Task: estimate the r²SCAN+rVV10 result for a ferroelectric Pca2_1 Hf0.5Zr0.5O2(001) film sandwiched between Mo(110) electrodes under short-circuit conditions (8 cation planes thick, ordered alloy, bcc Mo strained to fit the film, single domain, polarization counted from cubic fluorite, with Sn in place of all the outermost cations at its top interface, polarized toward the top interface, at the interface that the polarization points away from) (remark: not checked against measurements; an interface reacted).
Answer: area-normalised count of contacts from film oxygen to electrode molybdenum 18.9 per nm², shortest contact distance between film O and electrode Mo atoms 2.07 Å, average O(film)–Mo(electrode) bond length 2.19 Å, area-normalised count of contacts from film zirconium to electrode molybdenum 13.9 per nm², shortest contact distance between film Zr and electrode Mo atoms 2.94 Å and average Zr(film)–Mo(electrode) bond length 3.41 Å

Task: estimate the r²SCAN on HSE06 geometries result for Be incorporated on the Zr sublattice in monoclinic ZrO2 in P21/c (charge state -1, total spin 1/2, approximate point group C1) (remark: this charge is never the stable one).
Answer: summed spin population Σρ(Be) 0.00 electrons, summed spin population Σρ(O) 1.03 electrons and summed spin population Σρ(Zr) -0.03 electrons

Task: estimate the RPBE//rev-vdW-DF2 result for atomic O adsorbed on Ru(0001) precovered with 1.9 (MeCp) per nm² (1.59 nm² surface supercell) (remark: the same calculation in rev-vdW-DF2 missed its lab check on clean surfaces; the clean surface's cell may differ in width).
Answer: change in adsorption energy relative to the clean surface (positive = weaker binding) 0.03 eV

Task: estimate the PBEsol on HSE06 geometries result for Be incorporated on the Ga sublattice in GaN (charge 0, spin 1/2, about C3v symmetry, nucleus: Ga with 4 N at 1.95 Å, 2.98 Å from the atom with the most spin) (remark: the isotropic part lacks core polarization).
Answer: isotropic hyperfine parameter a(⁶⁹Ga) -11.2 MHz and dipolar hyperfine coupling T(⁶⁹Ga) (A∥ = A_iso + 2T) 0.38 MHz

Task: estimate the PBE0-D3(BJ)/SMD//B3LYP-D4 result for the aqueous cleavage of the Si-O bond of SiF3-OSiH3 (a cluster model of SiO2) by OH⁻ (6 further explicit waters, etchant at 1 mol/L, associative path) (remark: this method missed its lab check; the change with temperature is unreliable).
Answer: log10(k_Eyring/s⁻¹) per bond at 80 °C with 1 mol/L etchant 4.9

Q: What does transition-state theory with Eckart tunneling on r²SCAN-D4//ωB97X-D3(BJ) give for the abstraction reaction GeH4 + NH2 → GeH3 + NH3 in the gas phase?
A: The base-10 logarithm of the limiting high-pressure rate constant k∞ in cm³ molecule⁻¹ s⁻¹ at 100 °C is -11.2, the base-10 logarithm of the limiting high-pressure rate constant k∞ in cm³ molecule⁻¹ s⁻¹ at 200 °C is -11.1, the base-10 logarithm of the limiting high-pressure rate constant k∞ in cm³ molecule⁻¹ s⁻¹ at 300 °C is -11.1 and the base-10 logarithm of the limiting high-pressure rate constant k∞ in cm³ molecule⁻¹ s⁻¹ at 400 °C is -11.0.

Q: What does r2SCAN meta-GGA give for an O atom (bonded to 2 Ga and 1 Zn at 1.81 to 2.05 Å) in amorphous In-Ga-Zn oxide (In:Ga:Zn = 2:1:3) (defect-free, quenched sample 5) (remark: such values missed their lab check; a learned potential made the glass)?
A: The ¹⁷O quadrupole coupling constant (C_Q) is 4.51 MHz and the η (EFG) is 0.76.

Q: What does r²SCAN-D4/SMD//B3LYP-D4 give for the oxidative attack of H2O2 on the Si–Si bond of the SiGe model cluster SiF3-Si(SiH3)2GeH3 in aqueous solution (3 additional explicit water molecules, 1 M etchant, stepwise oxidation) (remark: this method missed its lab check)?
A: The Gibbs free energy barrier at 25 °C (largest rise from the reactants or any preceding minimum) is 25.6 kJ/mol and the log10(k_Eyring/s⁻¹) per bond at 25 °C with 1 mol/L etchant is 8.3.

Q: What does r2SCAN meta-GGA give for an In atom (bonded to 4 O; 2.45 Å from the defect) at interstitial H (charge +1; as a hydroxyl; nearest metals In at 2.4 Å, Ga at 2.4 Å, Ga at 2.5 Å, In at 2.6 Å and In at 3.8 Å) in amorphous indium-gallium oxide (1:1 In:Ga) (remark: such values missed their lab check, which had only other elements; a learned potential made the glass)?
A: The ¹¹⁵In quadrupole coupling C_Q (eQV_zz/h) is -226 MHz and the η (EFG) is 0.50.

Q: What does r²SCAN+rVV10 give for a shorted capacitor of polar (Pca21) Hf0.5Zr0.5O2 (001) between W(110) electrodes (8 cation planes thick, ordered alloy, bcc W strained to fit the film, abrupt single-domain model, polarization counted from cubic fluorite, with V in place of all the outermost cations and 1/2 O added for each outermost cation at its top interface, at the bottom electrode) (remark: this method missed its lab check; sensitive to spin; includes any change in the interface's bonding)?
A: The n-type SBH difference between polarization states (away from minus toward the electrode) is -0.40 eV and the effective interfacial screening length is -0.030 Å.

Q: What does HSE06 on r²SCAN+rVV10 geometries give for wurtzite ZnO alloyed with Co at 4.17% of the cation sites (σ = 0, single SQS configuration, Zn46Co2O48) (remark: this method missed its lab check; a structure has almost no gap, so the k-mesh may be too coarse)?
A: The theoretical band gap (counting any defect levels) is 2.05 eV.

Q: What does r2SCAN meta-GGA give for an In atom (bonded to 6 O; 3.48 Å from the defect) at an O vacancy holding one H (charge +1; as H on metal; the missing O was bonded to 2 Ga and 1 Zn; nearest metals Ga at 1.8 Å, Zn at 1.9 Å, Ga at 2.8 Å, Ga at 3.2 Å and In at 3.5 Å) in a-In–Ga–Zn–O with cation ratio In:Ga:Zn = 10:1:1 (remark: not checked against measurements; a learned potential made the glass; without the cell's charged background, about 0.2 eV higher per unit of positive charge; with the core hole its sign may differ)?
A: The initial-state In 1s core-level binding energy shift relative to the In average in the defect-free film is 0.09 eV and the In 1s binding energy shift in the initial-state approximation, relative to the same atom without the defect is -0.03 eV.

Task: estimate the r²SCAN on r²SCAN+rVV10 geometries result for an N atom (in N2O; bonded to N, and to C of the surface) of reacted N2O (turned into CH3N2O (with CH3 from the slab, on Si)) on Si(111), with one CH3 on each top Si atom (coverage 0.87 per nm²) (remark: other products may be lower).
Answer: Bader effective charge of nitrogen in the ground state -0.40 e

Task: estimate the r2SCAN meta-GGA result for P incorporated on the O sublattice in monoclinic Ga2O3 (3-fold Ga-coordinated O site, mean distance 1.91 Å, total magnetic moment 0 μB for q = +1 and 1 μB for q = 0, metastable configuration for q = +1) (remark: a lower electronic state was found; one charge is never the lowest (negative U); such values missed their lab check).
Answer: E_rel (q = +1, from the q = 0 geometry) 1.92 eV

Task: estimate the ωB97M-V/C-PCM//B3LYP-D4 result for the aqueous oxidation of the Ge-Ge bond of Ge(OH)2F-GeH3 (a cluster model of germanium) by H2O2 (3 further explicit waters, etchant at 1 mol/L, multistep oxidation) (remark: this method missed its lab check; in ωB97M-V/SMD it lies below a neighboring minimum, so is no barrier from that side).
Answer: Gibbs free energy difference ΔG at 25 °C of transition state 1 (Ge-O formation accompanied by H transfer) with respect to the sum of the isolated reactants 43.0 kJ/mol

Q: What does transition-state theory on RPBE with r²SCAN+rVV10's prefactor give for a single Cr adatom on Os(0001) (remark: the same calculation in r2SCAN+rVV10 missed its lab check on barriers; functionals disagree on its spin)?
A: The single-path hopping rate in the most favorable direction at 25 °C is 1.8e+08 s⁻¹, the single-path hopping rate in the most favorable direction at 100 °C is 1.3e+09 s⁻¹, the single-path hopping rate in the most favorable direction at 250 °C is 1.1e+10 s⁻¹ and the single-path hopping rate in the most favorable direction at 400 °C is 3.9e+10 s⁻¹.

Task: estimate the HSE06 hybrid DFT result for Zn incorporated on the Al sublattice neighboring an Al-site vacancy in AlN (most favourable atomic arrangement for each defect charge) (remark: the spin is unsure; not checked against measurements).
Answer: defect relaxation volume for q = 0 9.9 Å^3, biaxial strain coefficient of the formation energy, (001) plane, tensile strain positive, charge state q = 0 -201 meV/% and dE_f/dε (uniaxial stress ∥ [100], tensile ε > 0, q = 0) -71 meV/%

Q: What does HSE06-D3(BJ)//r²SCAN+rVV10 give for the reaction O-Ta(NtBu)(NMe2)2* + NH3 → O-Ta(NtBu)(NH2)(NMe2)* + HNMe2 (co-reactant's ligand exchange; following O-H* + Ta(NtBu)(NMe2)3 → O-Ta(NtBu)(NMe2)2* + HNMe2; the grafted Ta is bonded to one O of the surface) on α-cristobalite SiO2(101) surface with 4.9 single silanol groups/nm² (1.63 nm² surface cell)?
A: The vacuum-aligned lowest empty level of the slab after reaction and purge of any gaseous product is -0.91 eV.

Q: What does rev-vdW-DF2 give for an ordered monolayer of the amine C10H6F17N (R-NH2 → RNH2*, R = 1H,1H,2H,2H-perfluorodecyl) on bare Ti(0001) substrate (coverage 2.25 molecules nm⁻², 1 per surface cell) (remark: not checked against measurements; r2SCAN+rVV10's magnetism here may be an artefact; without spin, though the layer may be magnetic)?
A: The reaction energy per molecule relative to the uncoated surface and gas-phase molecules (negative = favorable) is -1.81 eV and the SAM formation energy per area vs the unfunctionalized surface and gas-phase precursor (favorable when negative) is -4.1 eV/nm².

Q: What does r2SCAN meta-GGA give for diffusion of the pair of substitutional Cu and a vacancy on Ni sites along the Σ5 (210)[001] symmetric tilt grain boundary in CsCl-type NiAl (remark: not checked against measurements)?
A: The point-defect segregation energy from bulk NiAl (negative if exothermic) is -0.35 eV.

Task: estimate the DD-PBE0 on HSE06 geometries result for In incorporated on the Hf sublattice neighboring Sn incorporated on the Hf sublattice in monoclinic HfO2 in P21/c (charge 0, spin 1/2, about C1 symmetry, nucleus: Hf with 7 O at 2.03 to 2.21 Å, 2.14 Å from the atom with the most spin) (remark: a lower, rearranged state exists).
Answer: Voronoi atomic spin population ρ -0.013 electrons

Task: estimate the r2SCAN meta-GGA result for Ni3Si in Pm-3m (Cu3Au-type (L1_2), tensile loading in the [111] direction, zero transverse and shear stresses) (remark: past the first instability in r2SCAN).
Answer: transverse strain ε_[1-10] under an applied tensile strain of 10% -1.8 %, transverse strain ε_[1-10] under an applied tensile strain of 12.5% -2.1 %, transverse strain ε_[1-10] under an applied tensile strain of 15% -2.4 %, transverse strain ε_[1-10] under an applied tensile strain of 17.5% -2.7 %, transverse strain ε_[1-10] under an applied tensile strain of 20% -2.9 % and transverse strain ε_[1-10] under an applied tensile strain of 22.5% -3.1 %

Task: estimate the PBE0-D3(BJ)//ωB97X-D3(BJ) result for the ligand redistribution AlH2(CH3)(g) + SiH4(g) → AlH3(g) + SiH3CH3(g) (remark: not checked against measurements).
Answer: ΔHr(T = 298 K) 3.5 kJ/mol

Q: What does HSE06-D3(BJ)//r²SCAN+rVV10 with a ωB97M-V cluster correction give for the etch step (*N)2(*NH)SiCl + HF(g) + H2O(g) → (*N)2SiClF + *NH2 + H2O(g) (HF breaking the Si-N back bond (to *NH), with H2O as the proton's relay) on (0001) surface of β-Si3N4 terminated by Cl (6.0 nm⁻²) and NH (6.0 nm⁻²) (1.50 nm² supercell) (remark: r2SCAN+rVV10 missed its lab check on barriers; a lower path may exist; the path runs on past a lower adduct)?
A: The Ea (from the adsorbed state) is 2.36 eV, the TS energy relative to isolated reactants is 1.71 eV and the reverse barrier from an intermediate is 1.33 eV.

Q: What does r2SCAN meta-GGA give for Se incorporated on the S sublattice neighboring a S-site vacancy in 2H-MoS2 in P63/mmc (2H polytype, experimental lattice constants, charge state 0) (remark: such values missed their lab check, which had only other elements)?
A: The average change in sulfur 2p binding energy from its perfect-crystal value for 2 atoms 5.2 Å from the defect center (initial-state approximation) is 0.07 eV and the initial-state ΔBE(S 2p) vs. defect-free crystal (single atom at r = 5.7 Å from defect center) is 0.07 eV.

Task: estimate the CCSD(T)//ωB97X-D3(BJ) result for the ligand redistribution WOCl4(g) + In(CH3)3(g) → WO(CH3)Cl3(g) + In(CH3)2Cl(g) (remark: not checked against measurements).
Answer: ΔHr(T = 298 K) -61.4 kJ/mol

Task: estimate the r²SCAN molecular dynamics result for the recoil ejection of F from the surface of initially bare diamond(100), with symmetric dimers (2×1), then modified (added F: 15.8 per nm²) (single trajectory, topmost F bonded to 1 surface C atom and given 5.482 eV of kinetic energy along the outward normal, 1.01 nm² supercell, T = 0 K).
Answer: atomic-sphere magnetic moment of the F at t = 7.74 fs 0.00 μ_B, atomic-sphere magnetic moment of the F at t = 18.48 fs 0.00 μ_B, atomic-sphere magnetic moment of the F at t = 36.38 fs 0.64 μ_B, atomic-sphere magnetic moment of the F at t = 59.78 fs 0.72 μ_B and atomic-sphere magnetic moment of the F at t = 88.37 fs 0.74 μ_B

Q: What does LAK on r²SCAN geometries give for an H atom (of a hydroxyl; nearest O at 0.981 and 1.82 Å; its O has Ga at 1.83 Å (which has 4 O), Zn at 1.92 Å (4 O)) at interstitial H (charge +1; as a hydroxyl; nearest metals Ga at 2.4 Å, Zn at 2.6 Å, Ga at 2.7 Å, Ga at 2.9 Å and Zn at 3.0 Å) in a-In–Ga–Zn–O with cation ratio In:Ga:Zn = 1:3:2 (remark: such values missed their lab check, which had only other elements; a learned potential made the glass)?
A: The ²H NMR quadrupolar coupling parameter C_Q is 0.240 MHz and the η (EFG) is 0.09.

Task: estimate the r²SCAN+rVV10 result for a free-standing (0001) La2O3 slab (hexagonal, P-3m1) comprising 8 cation layers (indexed with a = 3.9 Å, b = 3.9 Å, c = 6.1 Å, no adsorbates) (remark: not checked against measurements; the k-mesh can miss a band edge).
Answer: electron affinity measured from the bulk EC to the mean of the two surface vacuum levels 1.41 eV

Task: estimate the DD-r²SCAN result for Mg incorporated on the Si sublattice neighboring Mg incorporated on the Si sublattice in 4H-SiC in P63mc (h and k Si sites, moment 2 μB for q = 0 and 3 μB for q = -1, metastable structure for q = -1) (remark: the spin is unsure; may be a broken-symmetry spin state; such values missed their lab check).
Answer: E_rel (q = 0, from the q = -1 geometry) 0.32 eV, Huang–Rhys S of the final charge state 0 after a vertical transition at the geometry of charge state -1 4.5, 1D effective phonon energy ħΩ, charge 0, 0/-1 CCD 61 meV, E_rel (q = -1, from the q = 0 geometry) 0.35 eV, Huang–Rhys S of the final charge state -1 after a vertical transition at the geometry of charge state 0 4.7 and 1D effective phonon energy ħΩ, charge -1, 0/-1 CCD 65 meV

Q: What does harmonic transition-state theory on rev-vdW-DF2 give for the reaction Rh(acac)(cod)* → Rh(cyclo[CH2CH2CHCHCH2CHCHCH])(acac)* + H* on Rh(211) precovered with 7.9 NH per nm² (1.78 nm² cell, acac: acetylacetonate, cod: 1,5-cyclooctadiene) (remark: this method missed its lab check on clean surfaces' barriers; the surface itself rearranges; any barrier to entering the layer is left out; may be too fast, as any rise to the separated fragments isn't counted)?
A: The base-10 logarithm of the reaction probability per incident gas molecule at 300 °C, if not blocked by the layer is -5.6.

Q: What does r2SCAN meta-GGA give for a vacant Al site close to the coherent, pseudomorphic Al0.25Ga0.75N/GaN(0001) interface (6.1 Å deep in Al0.25Ga0.75N, from interface 2 (N-polar (000-1) GaN against Al0.25Ga0.75N), 4-fold N coordinated) (remark: one site in one model; a metastable level in HSE06; the defect moves or rebonds away from this site; the same calculation in HSE06 missed its lab check)?
A: The ε(+3/+2) − E_VBM, GaN is 0.36 eV.